Computed values

MACE-MPA-0 (machine-learned potential) predicts that Ru6Zn2SiGe3 (I4mm) (remark: doubtful: the cell and its end members may not have kept one structure) has an energy of mixing ΔE_mix (reference states: Ru3ZnSi2 and Ru3ZnGe2, both in space group P4/mmm) of 6.874 meV atom⁻¹.